rVV10 predicts that rhombohedral Zr2PdAl3 in R-3m, No. 166 has an electronic DOS in a window of about ±0.4 eV centered on the Fermi energy of 0.876 states/eV per atom.

WC predicts that Al substituting for Sn in SnGe2Si2 in P-1 (1 in 6) has a calculated highest occupied to lowest unoccupied eigenvalue gap of 0.000 eV.

PBEsol predicts that tetragonal Zr4ZnSb in P4/mcc, No. 124 has a volume of 20.8 Å^3/atom.

HSEsol gives a Ga_Ge center in tetragonal RuNiGe4 in I4/mcm, No. 140 (12.5% Ga) an electronic DOS in a window of about ±0.4 eV centered on the Fermi energy of 0.305 states/eV per atom.

SevenNet-0 (machine-learned potential) predicts that trigonal Mg3RhPt2 in P-3m1, No. 164 has a bulk modulus B of 120 GPa.

HSE06 gives the (10-10) surface plane of trigonal Sc3AsS2 in P-3m1, No. 164 (9.6 Å film) an electronic DOS in a window of about ±0.2 eV centered on the Fermi energy of 0.360 states/eV per atom.

HSE06 gives a slab model of the (010) surface of LaYIrGa (about 10 Å thick (on the ordered crystal's own axes), with In for the outermost Ga) a calculated VBM–CBM gap of 0.00 eV.

r²SCANh gives triclinic InGaB2As2P2 in P1, No. 1 a calculated VBM–CBM gap of 0.85 eV.